Simulation summary

compound  symmetry  case  theory  result
orthorhombic BaSb  Immm, No. 71  -  r2SCAN+rVV10  net magnetic moment μ 0.00 μ_B/atom
tetragonal CoMo4B3  I4/mcm, No. 140  -  DFT-r2SCAN  elastic shear modulus 155.6 GPa; Young's modulus (Y) 401 GPa
cubic Pd2AcNa  Fm-3m, No. 225  -  DFT-r2SCAN  cell volume per atom 23.6 Å^3/atom
YFe4Si4  P4/nmm  no spin  DFT-r2SCAN  elastic shear modulus 118 GPa; Young's modulus (Y) 292 GPa
monoclinic VNaSiO5  C2/c, No. 15  -  DFT-r2SCAN  crystallographic density D_x 3.56 g/cc; energy above the lowest-energy combination of other phases 112 meV atom⁻¹; E_coh 5.66 eV atom⁻¹
cubic TcUK2O6  Fm-3m, No. 225  -  DFT-r2SCAN  net magnetic moment μ 0.00 μ_B/atom
rhombohedral CrMn3AgSe5  R3m, No. 160  -  DFT-r2SCAN  cell volume per atom 23.4 Å^3/atom
Li2MnN  P6/mmm  -  DFT-r2SCAN  crystallographic density D_x 3.06 g/cc; energy above the lowest-energy combination of other phases -3 meV atom⁻¹; E_coh 3.30 eV atom⁻¹; Fermi-level density of states 0.14 per eV per atom
cubic ZnNi4Zr  F-43m, No. 216  -  DFT-r2SCAN  net magnetic moment μ 0.00 μ_B/atom
monoclinic VPSO7  P2_1, No. 4  -  r2SCAN+rVV10  crystallographic density D_x 2.93 g/cc; E_coh 5.22 eV atom⁻¹
orthorhombic OsAcO4  Cmc2_1, No. 36  -  DFT-r2SCAN  net magnetic moment μ 0.00 μ_B/atom
tetragonal Be2CaN2  I4/mcm, No. 140  -  r2SCANh  computed bandgap energy 3.63 eV